We ran r2SCAN on BiHf [No. 63] and found that its ω_p,mid/ω_p,max (principal values) is 1, its total solar absorptance of a smooth, flat surface is 48 %, its T_vis (daylight, 10 nm thick film) is 21 %, its Q_LSP (−ε′/ε″) at 633 nm is 0.00, its optical reflectance for 633 nm light is 52 % and its variation of reflectance R with polarisation at 633 nm is 5 points.
When SnLa3O2 [No. 139] is calculated with r2SCAN, the ω_p,mid/ω_p,max (principal values) is 1, the total solar absorptance of a smooth, flat surface is 58 %, the T_vis (daylight, 200 nm thick film) is 0.00 %, the Q_LSP (−ε′/ε″) at 555 nm is 0.00, the optical reflectance for 555 nm light is 41 % and the variation of reflectance R with polarisation at 555 nm is 3 points.
When Ni2Li2Si [No. 166] is calculated with r2SCAN, the ω_p,mid/ω_p,max (principal values) is 1, the total solar absorptance of a smooth, flat surface is 37 %, the T_vis (daylight, 10 nm thick film) is 30 %, the Q_LSP (−ε′/ε″) at 633 nm is 0.44, the optical reflectance for 633 nm light is 58 % and the variation of reflectance R with polarisation at 633 nm is 16 points.
We ran r2SCAN on Co3FeB4 [No. 6] and found that its ω_p,mid/ω_p,max (principal values) is 0.83, its total solar absorptance of a smooth, flat surface is 42 %, its T_vis (daylight, 10 nm thick film) is 22.1 %, its Q_LSP (−ε′/ε″) at 555 nm is 0.14, its optical reflectance for 555 nm light is 56 % and its variation of reflectance R with polarisation at 555 nm is 12 points.
When OsTb3Cl3 [No. 11] is calculated with r2SCAN (remark: only rough, in a semimetal), the ω_p,mid/ω_p,max (principal values) is 0.49.
We ran r2SCAN on CuCa2Ge2 [No. 12] and found that its ω_p,mid/ω_p,max (principal values) is 0.81, its total solar absorptance of a smooth, flat surface is 55 %, its T_vis (daylight, 200 nm thick film) is 0.00 %, its Q_LSP (−ε′/ε″) at 555 nm is 0.00, its optical reflectance for 555 nm light is 45 % and its variation of reflectance R with polarisation at 555 nm is 16 points.
When Y2PtGe [Amm2] is calculated with r2SCAN, the ω_p,mid/ω_p,max (principal values) is 0.64, the total solar absorptance of a smooth, flat surface is 48 %, the T_vis (daylight, 10 nm thick film) is 26 %, the Q_LSP (−ε′/ε″) at 633 nm is 0.00, the optical reflectance for 633 nm light is 50 % and the variation of reflectance R with polarisation at 633 nm is 11 points.
We ran r2SCAN on RuCuO4 [No. 30] and found that its ω_p,mid/ω_p,max (principal values) is 0.67, its total solar absorptance of a smooth, flat surface is 43 %, its T_vis (daylight, 10 nm thick film) is 41 %, its Q_LSP (−ε′/ε″) at 633 nm is 0.54, its optical reflectance for 633 nm light is 60 % and its variation of reflectance R with polarisation at 633 nm is 9 points.
When Hf4N3 [No. 160] is calculated with r2SCAN, the ω_p,mid/ω_p,max (principal values) is 1, the total solar absorptance of a smooth, flat surface is 44 %, the T_vis (daylight, 10 nm thick film) is 31 %, the Q_LSP (−ε′/ε″) at 633 nm is 0.17, the optical reflectance for 633 nm light is 55 % and the variation of reflectance R with polarisation at 633 nm is 13 points.
When YScZn [Pnma] is calculated with r2SCAN+rVV10 (remark: only rough, in a semimetal), the ω_p,mid/ω_p,max (principal values) is 0.95.
We ran r2SCAN on MnGa2 [P4/mmm] and found that its ω_p,mid/ω_p,max (principal values) is 1, its total solar absorptance of a smooth, flat surface is 52 %, its T_vis (daylight, 10 nm thick film) is 29 %, its Q_LSP (−ε′/ε″) at 633 nm is 0.00, its optical reflectance for 633 nm light is 40 % and its variation of reflectance R with polarisation at 633 nm is 1 points.
When Cr3SiB4 [No. 47] is calculated with r2SCAN, the ω_p,mid/ω_p,max (principal values) is 0.76, the total solar absorptance of a smooth, flat surface is 45 %, the T_vis (daylight, 10 nm thick film) is 18 %, the Q_LSP (−ε′/ε″) at 633 nm is 0.00, the optical reflectance for 633 nm light is 54 % and the variation of reflectance R with polarisation at 633 nm is 5 points.